{"formula": "MgPd2Sn", "sg": "Fm-3m, cubic", "xc": "GGA-PBE", "magnetic moment per atom [μ_B/atom]": 0.00}